Si at the fcc Cu Σ17(410)[001] symmetric tilt grain boundary (area per solute atom of 0.79 nm²) was studied in DFT-r2SCAN (remark: this method missed its lab check), where its segregation energy from a substitutional site in bulk Cu (negative if bound) (most stable site) equals -0.33 eV.